{"formula": "SnP3O9", "sg": "P312", "case": "electron transport", "xc": "r2SCAN+SOC", "maximum S²σ/τ at 300 K [×10¹⁰ W/(m K² s)]": 3.8, "maximum S²σ/τ at 600 K [×10¹⁰ W/(m K² s)]": 6.7, "maximum S²σ/τ at 900 K [×10¹⁰ W/(m K² s)]": 7.1}
{"formula": "Cs2AgNbSe4", "sg": "Fddd", "xc": "r2SCAN+rVV10", "formation energy per atom [eV/atom]": -1.12}
{"formula": "Bi2ErO4I", "sg": "P4/mmm", "case": "at 600 K", "xc": "r²SCAN", "median group velocity of heat-carrying phonons along the direction of lowest thermal conductivity [km/s]": 1.6, "median relaxation time of heat-carrying phonons along the lowest-κ direction [ps]": 20}
{"formula": "Na2SnC4O8", "sg": "C2/c", "case": "p-type conduction", "xc": "r2SCAN+SOC", "Seebeck coefficient at 300 K and a carrier concentration of 1e+18 cm⁻³ [μV/K]": 741, "Seebeck coefficient at 300 K and a carrier concentration of 1e+19 cm⁻³ [μV/K]": 542, "Seebeck coefficient at 300 K and a carrier concentration of 1e+20 cm⁻³ [μV/K]": 344, "Seebeck coefficient at 300 K and a carrier concentration of 1e+21 cm⁻³ [μV/K]": 143}
{"formula": "SnCu2BaSeS3", "sg": "P1", "xc": "r2SCAN+rVV10", "mean onsite force constant of the barium atoms [N/m]": 65, "mean onsite force constant of the copper atoms [N/m]": 75, "mean onsite force constant of the tin atoms [N/m]": 210, "mean onsite force constant of the selenium atoms [N/m]": 114, "mean onsite force constant of the sulfur atoms [N/m]": 128}
{"formula": "CdAg2SiSe3S", "sg": "Cm", "xc": "r2SCAN+rVV10 and r2SCAN", "remark": "signs depend on the cell's orientation", "piezoelectric coefficient e31 [C m⁻²]": -0.22, "piezoelectric coefficient e32 [C m⁻²]": 0.28, "piezoelectric coefficient e33 [C m⁻²]": 0.02, "piezoelectric coefficient e35 [C m⁻²]": -0.01}
{"formula": "chromium mononitride", "sg": "P63/mmc", "xc": "r2SCAN and PBEsol+U", "position of the strongest infrared absorption band [cm-1]": 376, "highest infrared intensity among the vibrational modes [km/mol]": 1663, "sum of infrared (IR) band intensities [km/mol]": 2669, "wavenumber of the highest-lying longitudinal polar phonon [cm-1]": 653}
{"formula": "RhTiAs", "sg": "F-43m", "case": "at 300 K", "xc": "r²SCAN", "frequency below which phonons contribute 50% of κ_L [cm-1]": 89, "frequency below which phonons contribute 90% of κ_L [cm-1]": 162}
{"formula": "cherepanovite (rhodium monoarsenide)", "xc": "r²SCAN", "relative change in cell parameter a (%) for a relative volume change of 1%": 0.28, "percent change in lattice parameter b per 1% change in volume": 0.32, "percent change in lattice parameter c per 1% change in volume": 0.39}
{"formula": "sulvanite NbCu3Te4", "sg": "P-43m", "case": "electron transport", "xc": "r2SCAN+SOC", "remark": "The undoped crystal's own electrons and holes change the coefficient by 10 μV/K or more up to 10¹⁸ per cm³ at 900 K, and the second set's often at heavier doping and lower temperature too. Those values hang on the gap, and on giving electrons and holes the same relaxation time. r2SCAN usually makes a gap too narrow. HSE06 gives these bands a gap of 1.41 eV", "maximum S²σ/τ at 300 K [×10¹⁰ W/(m K² s)]": 14, "maximum S²σ/τ at 600 K [×10¹⁰ W/(m K² s)]": 31, "maximum S²σ/τ at 900 K [×10¹⁰ W/(m K² s)]": 43}
{"formula": "Sn3Pt2IrY3", "sg": "P-62m", "xc": "r²SCAN", "ħΩ_p [eV]": 3.6, "⟨v_F²⟩^(1/2) [×10⁶ m/s]": 0.53, "logarithmic average phonon frequency ω_log [meV]": 13, "ħω̄_2 [meV]": 15, "Eliashberg function moment 2∫ω α²F(ω) dω [meV²]": 49, "energy below which phonons contribute 50% of the EPC constant λ [meV]": 14}
{"formula": "BiLaO3", "sg": "Pnma", "case": "electron transport", "xc": "HSE06+SOC", "Seebeck coefficient at 600 K and a carrier concentration of 1e+18 cm⁻³ [μV/K]": -765, "Seebeck coefficient at 600 K and a carrier concentration of 1e+19 cm⁻³ [μV/K]": -567, "Seebeck coefficient at 600 K and a carrier concentration of 1e+20 cm⁻³ [μV/K]": -369, "Seebeck coefficient at 600 K and a carrier concentration of 1e+21 cm⁻³ [μV/K]": -171}
{"formula": "WLa3N5", "sg": "I4/mcm", "xc": "HSE", "high-frequency dielectric constant ε_∞": 7.70, "index of refraction (n)": 2.78, "birefringence magnitude": 0.080, "sub-bandgap reflectance": 0.221, "electronic polarizability volume [Å³ per formula unit]": 23.5}
{"formula": "Be4TeO7", "sg": "F-43m", "case": "at 300 K", "xc": "r²SCAN", "cubic anharmonicity of the forces at classical thermal amplitudes as a percentage of the harmonic term": 13, "4ph percentage of the scattering rate of heat-carrying modes": 3, "wave-like tunneling share of κ_L in percent": 1}
{"formula": "Pu3CaCs2O12", "sg": "P-1", "xc": "r²SCAN", "remark": "has imaginary modes; without LO-TO splitting", "highest optical phonon frequency at Γ [cm-1]": 753}
{"formula": "BaZn3Sn4O12", "sg": "Im-3", "case": "at 600 K", "xc": "r²SCAN", "median free path ℓ of the phonons that carry heat [nm]": 11, "median phonon group velocity (heat-carrying modes) [km/s]": 2.9, "τ_median of heat-conducting phonons [ps]": 3.0}
{"formula": "ZnMg2P2", "sg": "P3m1", "xc": "r²SCAN", "remark": "without LO-TO splitting", "highest optical phonon frequency at Γ [cm-1]": 363}
{"formula": "Cd2As3I", "sg": "C2/c", "case": "at 600 K", "xc": "r2SCAN+rVV10", "phonon thermal conductivity in the a direction inside one 100 nm grain [W/m-K]": 0.68, "intragranular κ_lat along the b axis (grain size 100 nm) [W/m-K]": 0.64, "single-grain lattice thermal conductivity κ_l (c axis, 100 nm grain) [W/m-K]": 0.56}
{"formula": "BaV2O5", "sg": "Pmmn", "xc": "r2SCAN+U and HSE06", "position of the strongest infrared absorption band [cm-1]": 556, "highest infrared intensity among the vibrational modes [km/mol]": 2043, "sum of infrared (IR) band intensities [km/mol]": 6483, "wavenumber of the highest-lying longitudinal polar phonon [cm-1]": 1006}
{"formula": "Zr2N", "sg": "I41/amd", "xc": "r²SCAN", "ρ_a(300 K) [μΩ cm]": 47, "ρ_c(300 K) [μΩ cm]": 44}
{"formula": "manganese aluminum germanide", "sg": "Pnma", "xc": "r²SCAN", "Ge a-axis RMS displacement at 298 K [Å]": 0.085, "√⟨u_b²⟩ of Ge at 298 K [Å]": 0.081, "rms thermal displacement of Ge atoms parallel to c at 298 K [Å]": 0.084}
{"formula": "La2GeI2", "sg": "P-3m1", "xc": "r2SCAN+rVV10", "specific heat at constant volume at 298 K [kJ/(kg K)]": 0.202}
{"formula": "Al2FeTeO8", "sg": "Cmmm", "case": "at 600 K", "xc": "r2SCAN+U", "median v_g of heat-carrying phonons along the κ_max direction [km/s]": 4.0, "median lifetime of phonons carrying heat along the best-conducting direction [ps]": 4.1}
{"formula": "InSiS3", "sg": "C2/m", "case": "at 300 K", "xc": "r2SCAN+rVV10", "phonon frequency at 50% of cumulative κ_lat (grain size 100 nm) [cm-1]": 94, "phonon frequency at 90% of cumulative κ_lat (grain size 100 nm) [cm-1]": 368}